Calculated properties

HSE06 predicts that Ti-site Mg adjacent to Ti-site Mg (Mg<sub>Ti</sub>–Mg<sub>Ti</sub>) in rutile titanium(IV) oxide (P4<sub>2</sub>/mnm) (charge -1, spin 1/2, about C1 symmetry, nucleus: Ti with 6 O at 1.80 to 2.16 Å, 2.16 Å from the atom with the most spin) (remark: this charge is never the stable one) has an isotropic HFCC of titanium-47 of 1.29 MHz, a ⁴⁷Ti anisotropic hyperfine coupling b (A∥ = a + 2b) of -0.05 MHz, a ⁴⁷Ti quadrupolar coupling constant of -43.6 MHz, an electric field gradient asymmetry parameter of 0.31, a Voronoi atomic spin population ρ of -0.006 electrons and a spin-up minus spin-down p occupation in the atom's PAW sphere of -0.001 electrons.